compound & symmetry & case & functional & remark & result \\
\hline
cubic ruthenium aluminide & No. 221 & ledge along [011] on the (100) surface terminated by the Al layer, unreconstructed, one layer high, from the vicinal (2 -1 1) surface with terraces 4.2 Å wide, third lowest-energy edge termination in PBEsol at midway chemical potentials, whose least coordinated atom is Ru with 8 neighbours, with 1 fewer Al atom per period than the crystal and its terraces would have & PBEsol & the same calculation in r2SCAN+rVV10 missed its lab check & step formation energy per period at chemical potentials midway between the elemental limits 2365 meV; E_step per unit length (μ midway between the pure-element limits) 561.6 meV/Å; formation energy per step period at the chemical potential of elemental ruthenium 1751 meV; formation energy per step period at the chemical potential of elemental aluminum 2979 meV \\
4H-SiC & P63mc & interstitial H, 4H polytype, charge -1, C3v symmetry & r2SCAN & - & ⟨d(H–Si)⟩ (defect H, 4 neighbors, 96-site cell, 1 k-point) 1.809 Å; net integrated spin magnetization 0 μB \\
amorphous InGaZnO4 & - & Ga atom (with a share of the trapped electrons; neighbours O at 1.92, 1.94 and 1.94 Å; nearest metal Zn at 2.48 Å; 3.1 Å from the defect) at interstitial H (charge -1; as a hydroxyl; nearest metals Ga at 2.4 Å, Ga at 2.5 Å, Zn at 2.8 Å, Ga at 2.9 Å and Ga at 3.1 Å) & LAK ΔSCF on r2SCAN geometries & not checked against measurements; a learned potential made the glass; metals trap two of the electrons, and in HSE06 such forms are almost never as stable as charge +1; without the cell's charged background, about 0.2 eV higher per unit of positive charge & Ga 2p binding energy relative to the average for gallium in the defect-free film -0.62 eV \\
aqueous etch step in which H2O, aided by the F⁻ ion, breaks the Si-Ge bond of the SiGe model cluster SiH2(GeH3)-GeH3 & - & 1 M etchant, +3 explicit H2O, direct reaction, no adduct formed & ωB97M-V/C-PCM//B3LYP-D4 & this method missed its lab check; the change with temperature is unreliable; ωB97M-V's barriers for Ge and SiGe are far above those from measured etch rates & base-10 logarithm of the per-bond Eyring rate in s⁻¹ at 80 °C and an etchant concentration of 1 mol L⁻¹ -0.6 \\
the reaction CHCHCHC* → CCHCHC* + H* on Ir(111) & - & - & rev-vdW-DF2 & - & C-H separation at the saddle point for the dissociating bond 1.46 Å; magnitude of the imaginary vibrational wavenumber at the saddle point, slab kept rigid 793 cm-1; net Bader charge of the adsorbate at the transition state -0.61 e; change in forward activation energy on including zero-point energy -0.14 eV \\
amorphous In-Zn oxide (In:Zn = 1:5) & - & O atom (of a hydroxyl; neighbours Zn at 2.06 Å (which has 4 O), Zn at 2.07 Å (4 O), Zn at 2.09 Å (4 O); H at 0.970 Å; 0.97 Å from the defect) at interstitial H (charge +1; as a hydroxyl; nearest metals Zn at 2.4 Å, Zn at 2.5 Å, Zn at 2.5 Å, Zn at 2.6 Å and Zn at 2.7 Å) & HSE06 ΔSCF on r2SCAN geometries & a learned potential made the glass; includes a lasting rearrangement of the glass; without the cell's charged background, about 0.2 eV higher per unit of positive charge & O 1s binding energy relative to the average for oxygen in the defect-free film 2.21 eV \\
the reaction CCHCC* → CHC* + C2* on Ru(10-15) & - & - & harmonic transition-state theory on optB88-vdW//rev-vdW-DF2 & the same calculation in rev-vdW-DF2 missed its lab check on barriers & log10 of the forward rate constant in s⁻¹ at 200 °C 6.9; log10 of the forward rate constant in s⁻¹ at 300 °C 8.0; log10 of the forward rate constant in s⁻¹ at 400 °C 8.7; log10(k_rev/s⁻¹) at 300 °C, per site at unit coverages -1.2 \\
anatase TiO2 with 2 Lu for Ti and 1 O vacancy in 8 formula units & - & lowest arrangement found, stress-free & PBEsol & the same calculation in r2SCAN+rVV10 missed its lab check; the anatase cell is probably only metastable; the anatase cell is partly reconstructed; these methods wrongly put other TiO2 phases below rutile & total-energy difference (this phase minus rutile) -64.4 meV per formula unit \\
NH2O⁻-mediated Si–O bond scission in the SiO2 model cluster SiF3-OSiH3 in water & - & associative attack at 1 molar etchant, with 3 more water molecules included explicitly & DLPNO-CCSD(T)/CBS//B3LYP-D4 plus ωB97M-V/SMD solvation & this method missed its lab check; the change with temperature is unreliable & base-10 logarithm of the per-bond Eyring rate in s⁻¹ at 80 °C and an etchant concentration of 1 mol L⁻¹ 3.5 \\
L12 Al3Lu(111) with a flat, clean surface & - & 120 Å² surface cell & r2SCAN & - & Δd_12 2.1 % \\
amorphous SiO2 bearing 4.1 silicon-bound CH3 groups per square nanometer & - & C atom (in a molecule with no bond to the surface; bonded to N and 2 C; C-N 1.36 Å, C-C 1.39 to 1.41 Å) of intact adsorbed benzotriazole, coverage = 0.69/nm2 & PBEsol ΔSCF on r2SCAN+rVV10 geometries & not checked against measurements; one small patch, and a learned potential made the glass & core-level C 1s binding-energy shift (relative to C bonded to N and 2 C in gaseous benzotriazole, 1.36, 1.39 and 1.41 Å from its heavy neighbours) -1.37 eV \\
Si on Zr's site in a stack of orthorhombic Hf0.5Zr0.5O2 between W(001) electrodes with 6.0 more O per nm² & - & site with 7 O ligands inside the orthorhombic Hf0.5Zr0.5O2 layer, 3.5 Å away from the electrode's last atomic plane at interface 1, areal concentration 7.5×10¹³ per cm² & HSE06 & one site in one model; the defect moves or rebonds away from this site; includes a wider rearrangement of the stack; another form of the defect shifts it differently; only its sign was checked against measurements & shift of the metal/oxide barrier for electrons (positive toward higher effective work function) -0.34 eV \\
H-covered Si(110) & - & reaction GeH2(g) + H* → GeH3* (insertion in a surface bond) at a surface Si atom, 1.25 nm² cell & transition-state theory on RPBE//r2SCAN+rVV10 & not checked against measurements & log10 r (r in s⁻¹ per free site), from the gas phase at 1 Torr and 400 °C 2.5; log10 r (r in s⁻¹ per free site), from the gas phase at 1 Torr and 600 °C 2.6; log10 r (r in s⁻¹ per free site), from the gas phase at 1 Torr and 800 °C 2.6; log10 r (r in s⁻¹ per free site), from the gas phase at 1 Torr and 1000 °C 2.7; common logarithm of the rate constant in s⁻¹ for the adsorbed reactant to cross the barrier at 400 °C 11.0; common logarithm of the rate constant in s⁻¹ for the adsorbed reactant to cross the barrier at 600 °C 11.5 \\
clean amorphous Al2O3 surface & - & etch step HBr(g) → Br (on 1 Al) + H (on 1 O) (HBr splitting its H-Br bond, starting over Al and O), 1.11 nm² supercell & r2SCAN+rVV10 & one patch of a glass that a learned potential made; charges from the smooth valence density & sum of the Bader charges of the atoms from the gas phase (products adsorbed) -0.16 e \\
bulk CuCl2 & C2/m & etch reaction CuCl2(s) + 2 pyridine(g) → CuCl2(py)2(g) (py = pyridine) & RPBE//r2SCAN+rVV10 & only r2SCAN+rVV10 has a lab check's verdict & overall reaction energy per removed atom -0.69 eV \\
initially bare Mo(100), after adsorbing 15.2 Cl per nm² & - & removal of one surface atom as MoCl5(g), 0.79 nm² cell & RPBE//r2SCAN+rVV10 & not checked against measurements; a rebuilt layer, which a real surface needn't reach; an upper bound; r2SCAN+rVV10's magnetism here may be an artefact & minimum removal energy over the sites sampled, any ligands coming from the surface -0.45 eV \\
amorphous In-Ga-Zn oxide (In:Ga:Zn = 1:3:2) & - & Ga atom (bonded to 4 O at 1.81 to 1.88 Å) (the lower in coupling of 2 such), defect-free, quenched sample 7 & HSE06 on r2SCAN geometries & such values missed their lab check; a learned potential made the glass & C_Q(⁷¹Ga) -13.1 MHz \\
β-ZrF4(100) carrying one extra ZrF4 formula unit & - & reaction Zr* + 4 F* + PMe3(g) → ZrF4(PMe3)(g) at the added Zr atom (originally bonded to 6 F), surface unit cell of 1.54 nm² & RPBE//r2SCAN+rVV10 & not checked against measurements & overall reaction energy per removed atom -0.72 eV \\
baddeleyite-type hafnium dioxide & - & N–N complex (N_i–N_i), charge -2, on the O site with 3 Hf at 2.04 to 2.14 Å, atom: O with 4 Hf at 2.10 to 2.57 Å, 2 N at 2.31 to 2.65 Å and 3 O at 2.39 to 2.56 Å, part of the defect & r2SCAN ΔSCF & such values missed their lab check & O 1s core-level binding energy shift relative to the average over O sites in the perfect crystal -1.43 eV; initial-state contribution to the O 1s core-level shift relative to the average over O sites in the perfect crystal -1.08 eV; screening contribution to the O 1s binding-energy shift vs. the oxygen site average in the pristine crystal -0.35 eV \\
antipolar orthorhombic (Pbca) Hf0.5Zr0.5O2 with Cd on 3.12% of the cation sites and compensating vacancies on 1.56% of the O sites & - & stress-free, one quasi-random Zr16Hf15CdO63 cell & r2SCAN+rVV10 & - & CN_eff(Cd) 5.8; mean Cd bond length 2.281 Å; CN_eff(Hf) 6.7; mean Hf bond length 2.128 Å; CN_eff(Zr) 6.8; mean Zr bond length 2.148 Å \\
gas-phase reaction BiCl2(SH) → BiCl2 + SH & - & - & ωB97M-V//PBE0-D3(BJ) & not checked against measurements & ΔH_diss(298 K) of the bond 220.5 kJ mol⁻¹; Gibbs free energy of reaction at 298 K and 1 bar 178 kJ mol⁻¹; Gibbs free energy of reaction at 500 K and 1 bar 148 kJ mol⁻¹; Gibbs free energy of reaction at 700 K and 1 bar 119 kJ mol⁻¹ \\
freestanding MgO thin film with (100) surfaces and 8 cation layers derived from the Fm-3m rocksalt structure & - & 2×2 supercell, 2 HCl adsorbed on each surface per 35 Å² cell & r2SCAN+rVV10 & not checked against measurements; sensitive to the arrangement of H & distance between cation planes 1 and 2, counting from the side with the higher vacuum potential 2.180 Å; distance between cation planes 2 and 3, counting from the side with the higher vacuum potential 2.082 Å; distance between cation planes 3 and 4, counting from the side with the higher vacuum potential 2.097 Å; distance between cation planes 4 and 5, counting from the side with the higher vacuum potential 2.093 Å; distance between cation planes 5 and 6, counting from the side with the higher vacuum potential 2.097 Å; distance between cation planes 6 and 7, counting from the side with the higher vacuum potential 2.089 Å \\
the gas-phase dissociative electron attachment e⁻ + Cu(NEtMe) → Cu⁻ + NEtMe & - & - & PBE0-D3(BJ)//ωB97X-D3(BJ) & not checked against measurements & 0 K thermochemical threshold energy 0.65 eV \\
interstitial H in amorphous In-Ga-Zn-O with an In:Ga:Zn atomic ratio of 1:3:6 & - & q = +1, hydroxyl site: O coordinated by Zn (2.00 Å), Zn (2.12 Å), Zn (2.19 Å), next O 1.9 Å away from H & r2SCAN & a learned potential made the glass; this method's wavenumbers just missed their lab check & harmonic O–H stretch wavenumber 3277 cm-1; O–H bond length 0.990 Å; Bader charge of the hydrogen atom 0.61 e \\
third transition state in the aqueous cleavage of the Si-Ge bond of Si(OH)3-GeH3 (a cluster model of SiGe) by water & - & 3 further explicit waters, in pure water, associative path; at this point: H transfer & B3LYP-D4/C-PCM & - & Si–Ge distance to the leaving group 4.200 Å; imag. freq. (abs. value) 714 cm-1 \\
the aqueous cleavage of the Si-O bond of Si(OSiH3)(OH)2-OSiH3 (a cluster model of SiO2) by acid hydrolysis with H3O⁺ & - & 3 further explicit waters, etchant at 1 mol/L, a second alternative to the lowest path found, associative path & PBE0-D3(BJ)/SMD//B3LYP-D4 & this method missed its lab check; probably too high, as the hydronium must stay beside the bond & Gibbs energy of activation at 25 °C taken as the largest increase from the reactants or any preceding minimum 96.4 kJ mol⁻¹ \\
amorphous In-Ga-Zn oxide (In:Ga:Zn = 4:1:1) & - & O atom (neighbours Ga at 1.85 Å (which has 5 O), In at 2.03 Å (4 O), In at 2.14 Å (6 O)), defect-free, quenched sample 2 & r2SCAN & not checked against measurements; a learned potential made the glass & initial-state O 1s core-level shift (CLS) from the mean O binding energy in the defect-free film -0.02 eV \\
64-degree asymmetric boundary where the (7 -5 10) face of one C11b WSi2 grain meets the (3 -1 22) face of another & - & - & r2SCAN + Landauer transport & this method missed its lab check on pure metals' clean boundaries; a lower structure may exist; sensitive to the cell, as the crystal has few channels & resistance-area product 14.2 fΩ m²; mean reflection coefficient for electrons arriving from the (7 -5 10) grain 67.3 %; mean reflection coefficient for electrons arriving from the (3 -1 22) grain 68.4 %; specific Landauer conductance (per unit area) 0.04771 ×10¹⁵ S/m² \\
MoO2Cl2/hydroxylated m-ZrO2(-111), bridging OH density 4.5 nm⁻² & - & adsorbed as the whole molecule, 0.75 per square nanometre & rev-vdW-DF2//r2SCAN+rVV10 & not checked against measurements; a bond of the surface opens & E_ad (negative values indicate attraction to the surface) -2.21 eV \\
H-terminated Ge(110) & - & reaction Si2H6(g) + H* → SiH3* + SiH4(g) (exchange with a surface group; the molecule's Si atom gives one of its own H atoms to the leaving group, and takes the surface's) at a surface Ge atom, surface cell area 1.36 nm² & ωB97M-V//r2SCAN+rVV10 & not checked against measurements & reactant adsorption energy (negative if bound) -0.30 eV; net reaction energy including product desorption, from separated reactants to separated products -0.42 eV; product-complex energy relative to the separated reactants (products adsorbed, not yet desorbed) -0.61 eV; desorption energy of the gas-phase product 0.20 eV \\
gaseous RuI(CO) & - & name: carbonyliodoruthenium & ωB97M-V//ωB97X-D3(BJ) & - & ruthenium 4d content of the orbital containing the added electron in the relaxed negative ion 100 %; root-mean-square orbital radius r_rms of the excess electron (relaxed anion) 1.1 Å \\
GaAs(110) surface without adsorbates & - & recoil ejection of As from the surface, kick 25° from the outward normal at a random open azimuth to the As atom, which has 3 As-Ga bonds to the surface and is outermost, 1.35 nm² cell at 0 K & HSE06 on r2SCAN geometries & not checked against measurements & energy cost of removing a neutral arsenic atom with all atomic positions fixed 5.70 eV \\